Calculated properties

bare GaN(10-10) surface, reaction SiH4(g) → SiH3* + H* (dissociative adsorption; SiH3 goes to the N atom and H to the Ga atom) at two top atoms that surface each other across a trough (bare Ga and bare N), surface supercell of 1.32 nm² / HSE06-D3(BJ)//r2SCAN+rVV10 (remark: not checked against measurements) / adsorption energy before reaction (negative if bound) -0.57 eV / reaction energy (from the separated reactants to the product) -2.00 eV
AlN(10-10) passivated with NH2 on Al and H on N, one on each top-layer atom, reaction N-H* + ZnEt2 → N-ZnEt* + C2H6 (first ligand exchange), surface supercell of 0.93 nm² / HSE06-D3(BJ)//r2SCAN+rVV10 (remark: not checked against measurements) / adsorption energy before reaction (negative if bound) -0.82 eV / reaction energy (from the separated reactants to the separated products) -1.61 eV / reaction energy (from the separated reactants to the separated products, at the best site found) -1.69 eV / reaction energy (from the separated reactants to the adsorbed products, before desorption) -1.89 eV / desorption energy of the gaseous product 0.28 eV
H/Si(001)-(2×1), H-covered everywhere but the reaction site, reaction NH3(g) → NH2* + H* (dissociative adsorption) at neighbouring atoms of two dimers in one row (bare Si and bare Si), surface supercell of 2.36 nm² / rev-vdW-DF2//r2SCAN+rVV10 (remark: not checked against measurements) / adsorption energy before reaction (negative if bound) -1.41 eV / reaction energy (from the separated reactants to the product) -2.46 eV
Si0.5Ge0.5(100)-(2×1), with one F on each dimer atom, etch step (*Si)GeF3 + HF(g) → *SiH + GeF4(g) (HF breaking the last Ge-Si back bond; once the site has reacted with 2 F2), at a site where one Ge atom starts bonded to F at 1.70, F at 1.74, F at 1.75, Si at 2.38 Å, 1.22 nm² cell / rev-vdW-DF2//r2SCAN+rVV10 (remark: not checked against measurements; one random arrangement of the alloy) / adsorption energy before reaction (negative if bound) -0.27 eV / reaction energy (from the separated reactants to the separated products) 0.00 eV / reaction energy (from the separated reactants to the adsorbed products, before desorption) -0.35 eV / desorption energy of the gaseous product 0.35 eV
hydroxylated α-cristobalite SiO2(101) with 4.9 single silanols per nm², reaction O-SiMe3* + [AlMe2(OiPr)]2 → O-Al2Me3(OiPr)2* + SiMe4 (inhibitor's displacement; following O-H* + SiMe3(NMe2) → O-SiMe3* + HNMe2; the grafted Si is bonded to one O of the surface), surface supercell of 1.63 nm² / ωB97M-V//r2SCAN+rVV10 (remark: not checked against measurements) / adsorption energy before reaction (negative if bound) -1.00 eV / reaction energy (from the separated reactants to the separated products) -0.98 eV / reaction energy (from the separated reactants to the separated products, at the best site found) -1.07 eV / reaction energy (from the separated reactants to the adsorbed products, before desorption) -1.32 eV / desorption energy of the gaseous product 0.33 eV
chlorine-terminated Ge(111) surface, reaction SiH3(g) + Cl* → SiH3Cl(g) (abstraction by a radical) at a surface Ge atom, surface supercell of 1.25 nm² / RPBE//r2SCAN+rVV10 (remark: not checked against measurements) / adsorption energy before reaction (negative if bound) 0.07 eV / reaction energy (from the separated reactants to the separated products) -1.35 eV
fluorinated ZnO(10-10) in the wurtzite structure, 11.9×10¹⁴ F/cm², ligand transfer F* + AlCl(CH3)2 → CH3* + AlFCl(CH3), which hands CH3 to a top Zn atom (originally bonded to 4 F and 1 O), cell area 1.34 nm² / HSE06-D3(BJ)//r2SCAN+rVV10 (remark: not checked against measurements; the surface is metastable, as it has a lower form) / adsorption energy before reaction (negative if bound) -1.95 eV / reaction energy (from the separated reactants to the separated products) -0.34 eV / reaction energy (from the separated reactants to the adsorbed products, before desorption) -2.21 eV / desorption energy of the gaseous product 1.87 eV / reaction energy (from the separated reactants to the separated products, in the surface's lowest form found) -0.44 eV
otherwise H-covered (0001) surface of 4H-SiC, reaction SiH2(g) + CH3* → CH2(SiH3)* (insertion in a surface bond) at a surface Si atom, with an H-terminated Si neighbour, 0.98 nm² supercell / HSE06-D3(BJ)//r2SCAN+rVV10 (remark: not checked against measurements; a structure isn't fully relaxed) / adsorption energy before reaction (negative if bound) -0.43 eV / reaction energy (from the separated reactants to the product) -2.56 eV
hydroxylated β-Ga2O3(010) with 5.8 terminal and 5.8 bridging OH/nm², reaction O-GaMe2* + H2O → O-GaMe(OH)* + CH4 (co-reactant's ligand exchange; following O-H* + GaMe3 → O-GaMe2* + CH4; the grafted Ga is bonded to one O and one OH of the surface), surface supercell of 1.37 nm² / ωB97M-V//r2SCAN+rVV10 (remark: not checked against measurements) / adsorption energy before reaction (negative if bound) -0.85 eV / reaction energy (from the separated reactants to the separated products) -1.00 eV / reaction energy (from the separated reactants to the separated products, at the best site found) -1.72 eV / reaction energy (from the separated reactants to the adsorbed products, before desorption) -1.14 eV / desorption energy of the gaseous product 0.14 eV
F-terminated m-ZrO2(-111) (18.0 F nm⁻²), ligand transfer F* + AlCl(CH3)2 → CH3* + AlFCl(CH3), which hands CH3 to a top Zr atom (originally bonded to 5 F and 3 O), cell area 1.33 nm² / RPBE//r2SCAN+rVV10 (remark: not checked against measurements; the starting site has a lower form; the surface is metastable, as it has a lower form) / adsorption energy before reaction (negative if bound) -0.04 eV / reaction energy (from the separated reactants to the separated products) 0.45 eV / reaction energy (from the separated reactants to the adsorbed products, before desorption) 0.35 eV / desorption energy of the gaseous product 0.11 eV
β-Si3N4(0001) with 6.0 NH2 and 6.0 NH per nm², reaction N-H* + AlEt3 → N-AlEt2* + C2H6 (first ligand exchange), 1.50 nm² cell / r2SCAN+rVV10 (remark: not checked against measurements) / adsorption energy before reaction (negative if bound) -1.63 eV / reaction energy (from the separated reactants to the separated products) -1.38 eV / reaction energy (from the separated reactants to the separated products, at the best site found) -2.06 eV / reaction energy (from the separated reactants to the adsorbed products, before desorption) -1.70 eV / desorption energy of the gaseous product 0.32 eV
HfF4(100) with a single extra HfF4 formula unit, ligand transfer F* + SiCl2(CH3)2 → Cl* + SiFCl(CH3)2, which hands Cl to the added Hf atom (originally bonded to 6 F), cell area 1.52 nm² / r2SCAN+rVV10 (remark: not checked against measurements) / adsorption energy before reaction (negative if bound) -0.70 eV / reaction energy (from the separated reactants to the separated products) -0.21 eV / reaction energy (from the separated reactants to the adsorbed products, before desorption) -1.04 eV / desorption energy of the gaseous product 0.83 eV